Simulation summary

Rb₂ZrI₆ [P4/mnc] by r2SCAN+rVV10 => calculated band gap 2.11 eV
CaAuP [P6₃/mmc] by HSE06 with spin-orbit coupling => calculated band gap 0.00 eV
AcP3O9 [C2221] by r2SCAN0 => calculated band gap 8.47 eV
NaCuS [P63/mmc] by HSE06 => calculated band gap 1.59 eV
InNbO₃ [R3m] by HSE06 => calculated band gap 1.31 eV
Rb₂PdH₂ [I4/mmm] by HSE06 => calculated band gap 1.72 eV
Rb₂CuTaS₄ [C2] by DD-r2SCANH with spin-orbit coupling => calculated band gap 4.16 eV
Hg₃S₂ [P1̄] by HSE06+D3 => calculated band gap 0.99 eV